Calculated properties

polar orthorhombic (Pca21) ZrO2 with Gd on 6.25% of the cation sites, Sc on 6.25% of the cation sites and compensating vacancies on 3.12% of the O sites, stress-free, one quasi-random Zr28Gd2Sc2O62 cell | LDA (remark: not checked against measurements; a more distorted form of the stress-free polar phase is lower) | K_VRH 218 GPa | Hill shear modulus, GH 88 GPa
amorphous In-Ga oxide (In:Ga = 1:2), O atom (bonded to 1 In and 3 Ga; 2.64 Å from the defect) at an O vacancy holding one H (charge -1; as H on metal; the missing O was bonded to 1 In and 3 Ga; nearest metals In at 2.0 Å, Ga at 2.1 Å, Ga at 2.2 Å, Ga at 2.4 Å and Ga at 3.2 Å) | r2SCAN (remark: such values missed their lab check; a learned potential made the glass; metals trap two of the electrons, and in HSE06 such forms are almost never as stable as charge +1) | C_Q (e²qQ/h) of ¹⁷O 4.03 MHz | quadrupolar asymmetry parameter ηQ 0.49
clean α-Al2O3(0001), Si atom (bonded to 2 H and 2 I, and to O of the surface) of intact adsorbed SiH2I2, 0.73 nm⁻² coverage | HSE06 ΔSCF on r2SCAN+rVV10 geometries (remark: its lab check passed, but had no case like this; at best metastable, as a reacted form is lower) | Si 2p3/2 core-level binding energy (CLBE, from the surface's pre-adsorption vacuum level, aligned to one measured peak) 107.96 eV
interstitial hydrogen in a monoclinic HfO2(010) stack between TiN(001) electrodes, enriched by 3.7 O per nm², interface 1, 2.7 Å on the electrode side, density per area 9.4×10¹³ cm⁻² | r2SCAN (remark: one site in one model; only its sign was checked against measurements) | ΔΦB,n (> 0 when the effective work function increases) -0.02 eV
In-Ga-Zn oxide (amorphous, 1:3:2 metal atomic ratio), O atom (bonded to 2 In, 1 Ga and 1 Zn; 2.94 Å from the defect) at an O vacancy holding one H (charge +1; as H on metal; the missing O was bonded to 1 In, 1 Ga and 2 Zn; nearest metals Ga at 1.8 Å, Zn at 1.9 Å, In at 2.4 Å, Zn at 2.6 Å and Ga at 3.6 Å) | r2SCAN (remark: such values missed their lab check; a learned potential made the glass; the sign means little, as η is near 1) | C_Q (e²qQ/h) of ¹⁷O -2.95 MHz | quadrupolar asymmetry parameter ηQ 0.91
a single In adatom on Si(111), with one H on each top Si atom | r2SCAN+rVV10 (remark: a lower site between the capping atoms may have been missed) | closest H separation at the diffusion saddle point (lowest-barrier hop) 2.39 Å | height h at the TS of the most favorable hop, above the top atom of the clean surface 0.89 Å | net atomic charge from Bader analysis at the saddle of the easiest hop 0.51 e | absolute value of the Hirshfeld-projected spin moment on the adatom, easiest-hop TS 0.22 Bohr magnetons
neutral Ca atom interacting with a neutral Mn atom in vacuum, lowest-energy electronic solution found, vs. two non-interacting atoms | scalar-relativistic Hartree-Fock (remark: not checked against measurements) | V(r = 1.8 Å) 7.760 eV | V(r = 2 Å) 5.211 eV | V(r = 2.2 Å) 3.484 eV | V(r = 2.4 Å) 2.307 eV | V(r = 2.6 Å) 1.483 eV | V(r = 2.8 Å) 0.964 eV
Cl-covered Si(001)-2×1, with one P atom just under the site, reaction SiH4(g) + Cl* → H* + SiH3Cl(g) (exchange with a surface group; the two bonds swap partners) at a surface Si atom, 2.36 nm² cell | rev-vdW-DF2//r2SCAN+rVV10 (remark: not checked against measurements) | E_ads of the unreacted molecule (negative = bound) -0.13 eV | net reaction energy including product desorption, from separated reactants to separated products 0.02 eV | ΔE_rxn from the separated reactants to the adsorbed products, prior to desorption 0.23 eV
near-interfacial H_i defect in a heterostructure of a-Al2O3 on bixbyite In2O3(001), site in a-Al2O3 at 4.9 Å from interface no. 2, bound to 1 O in the +1 state and to 2 Al in the -1 state | TASK (remark: one site in one model; the same calculation in HSE06 missed its lab check) | U_eff (q = 0) -2.98 eV
bixbyite In2O3 [Ia-3], Ir on In's site, in its lowest form at each charge | HSE06 (remark: the supercell may bias an open shell's anisotropy; not checked against measurements) | (+2/+1) charge transition level above the VBM at -1.5% hydrostatic volume change 1.103 eV | (+2/+1) charge transition level above the VBM at +1.5% hydrostatic volume change 1.183 eV | Ev-referenced +2/+1 charge-state transition energy at -2% biaxial strain in the (001) plane, most favourable orientation 1.050 eV | Ev-referenced +2/+1 charge-state transition energy at +2% biaxial strain in the (001) plane, most favourable orientation 1.205 eV | ε(+2/+1) − E_VBM for the lowest-energy orientation under [110] uniaxial stress at -1% strain 1.141 eV | ε(+2/+1) − E_VBM for the lowest-energy orientation under [110] uniaxial stress at +1% strain 1.163 eV
B-substituted GaN in the zinc blende structure, with a B cation site fraction of 12.5%, zero stress, one Ga42B6N48 special quasirandom structure (SQS) | r2SCAN+rVV10 | Ga effective coordination number 4.0 | mean bond distance of Ga to its bonded neighbours 1.936 Å | B effective coordination number 3.9 | mean bond distance of B to its bonded neighbours 1.644 Å | N effective coordination number 3.6 | mean bond distance of N to its bonded neighbours 1.863 Å
4-formula-unit SrTiO3 perovskite supercell with 1 Ba substituted for Sr, film orientation: (110), biaxial strain: +2%, SG: Pm, axes: pseudocubic, a ≤ b | PBEsol on r2SCAN+rVV10 geometries (remark: not checked against measurements; for one orientation of the dopants) | mean Born effective charge Z*aa of Ba 2.75 e | mean barium dynamical effective charge along the b axis 2.75 e | avg. Ba Born effective charge (BEC, cc component) 2.76 e | mean Born effective charge Z*aa of Sr 2.56 e | mean strontium dynamical effective charge along the b axis 2.56 e | avg. Sr Born effective charge (BEC, cc component) 2.60 e
gas-phase dissociative electron attachment e⁻ + SiCl3(OiPr) → SiCl2(OiPr)⁻ + Cl | ωB97M-V//ωB97X-D3(BJ) (remark: not checked against measurements) | thermodynamic threshold (T = 0 K) 2.20 eV
gas-phase dissociative electron attachment e⁻ + GeCl(OEt) → Ge(OEt)⁻ + Cl | r2SCAN-D4//ωB97X-D3(BJ) (remark: not checked against measurements) | thermodynamic threshold (T = 0 K) 3.52 eV
O-precovered Ru(0001) (0.25 ML, hcp sites, 2×2), C atom (in C6H5S; bonded to 2 C and S, and to Ru of the surface) of reacted PhSH (split into C6H5S (on O and Ru) and H (on Ru)), 0.99 nm⁻² coverage | r2SCAN ΔSCF on r2SCAN+rVV10 geometries (remark: not checked against measurements; other products may be lower) | core-level C 1s binding-energy shift (relative to C bonded to 2 C and S in gaseous PhSH, after adding the adsorbate-free surface's work function) -1.74 eV | initial-state part of the C 1s shift (relative to C bonded to 2 C and S in gaseous PhSH, after adding the adsorbate-free surface's work function) 1.17 eV | final-state (screening) part of the C 1s shift (relative to C bonded to 2 C and S in gaseous PhSH, after adding the adsorbate-free surface's work function) -2.91 eV
the aqueous equilibrium [Ni(H2O)6]²⁺ + NH2OH ⇌ [Ni(NH2OH)(H2O)5]²⁺ + H2O, ligand, in any protonation state: hydroxylamine | LC-ωPBE-D3(BJ)/SMD//B3LYP-D4 with no outer waters (remark: the same calculation in ωB97M-V/SMD missed its lab check; the method's mean absolute error on like measurements is 8.8 log units) | lg K for complex formation at 25 °C 4.1
α-AlF3(01-12) (CN = 5 site), top Al atom (originally bonded to 5 F) carrying 1 I (the surface has 1 F fewer), surface unit cell of 1.92 nm² | r2SCAN+rVV10 (remark: a state may be metastable) | atomic charge of Al from Bader analysis 2.63 e | displacement of the Al atom toward the vacuum 0.16 Å | shortest bond distance from the Al atom to the surface 1.78 Å | residual coordination number of the Al atom to the surface 5
perovskite phase of BaTiO3, (001)-oriented film under 0% biaxial strain, space group R3m, pseudocubic setting with a ≤ b | PBEsol (remark: not checked against measurements) | mean Ti polar displacement ⟨ua⟩ 0.101 Å | average polar displacement of Ti along b 0.101 Å | average Ti polar off-centering along c 0.103 Å
gas-phase dissociation NHSiMe3 → (CH3)2SiNH + CH3, parent molecule: trimethylsilylaminyl radical | CCSD(T)//ωB97X-D3(BJ) (remark: not checked against measurements) | D_0 1.74 eV
In-Ga-Zn oxide (amorphous, 2:1:1 metal atomic ratio), Ga atom (bonded to 4 O; to 6 O without the defect; 3.73 Å from the defect) at an O vacancy (charge +2; the missing O was bonded to 4 In; nearest metals In at 2.1 Å, In at 2.2 Å, In at 2.6 Å, In at 2.9 Å and In at 3.5 Å) | r2SCAN (remark: not checked against measurements; a learned potential made the glass; without the cell's charged background, about 0.2 eV higher per unit of positive charge; with the core hole its sign may differ) | Ga 1s binding energy shift in the initial-state approximation, relative to the Ga mean in the pristine film -0.01 eV | Ga 1s BE shift (initial state only, same atom, defective minus pristine) 0.12 eV
gas-phase ion-pair formation e⁻ + GaMe2(OEt) → GaMe(OEt)⁺ + CH3⁻ + e⁻ | PBE0-D3(BJ)//ωB97X-D3(BJ) (remark: not checked against measurements) | thermodynamic threshold (T = 0 K) 9.58 eV
trigonal ditantalum nitride [P-31m, no. 162], interstitial fluorine atom (F(i)), lowest-energy site, F coordinated by 4 Ta and 3 N | r2SCAN (remark: rough, from a coarse k-mesh) | V_rel 8.2 Å³
a shorted capacitor of polar (Pca21) Hf0.5Zr0.5O2 (001) between Co-ended CoSi2(001) electrodes, 8 cation planes thick, ordered alloy, fluorite-type CoSi2 strained to fit the film, abrupt single-domain model, polarization counted from cubic fluorite, polarized from bottom to top, with one O moved from the film's outermost layer into the electrode at the bottom interface, one per 53 Å², neutral cell, planes counted from the interface that the polarization points away from | r2SCAN+rVV10 (remark: not checked against measurements; the electrode is strained by up to 5.1%) | layer-projected DOS at the Fermi energy, cation layer 1 0.063 per eV per cation | layer-projected DOS at the Fermi energy, cation layer 2 0.0044 per eV per cation | layer-projected DOS at the Fermi energy, cation layer 3 0.00047 per eV per cation | layer-projected DOS at the Fermi energy, cation layer 4 3.1e-05 per eV per cation | layer-projected DOS at the Fermi energy, cation layer 5 3.9e-05 per eV per cation | layer-projected DOS at the Fermi energy, cation layer 6 0.00053 per eV per cation
polar Pca2_1 Hf0.5Zr0.5O2(001) slab between the (110) faces of two molybdenum electrodes shorted together, monodomain layer 8 cation planes thick, ordered cation sublattice, abrupt junctions, bcc Mo strained to be commensurate with the layer, P measured from cubic fluorite, O-rich upper interface (1/2 extra per outermost cation), polarized away from it | RPBE on r2SCAN+rVV10 geometries (remark: the same calculation in HSE06 missed its lab check) | φBn at the interface where P points from the electrode into the film 1.24 eV | n-type Schottky barrier with polarisation pointing towards the interface 1.22 eV | hole injection barrier at the electrode from which the polarization points away 2.91 eV | Schottky barrier for holes ΦBp (P toward the contact) 2.93 eV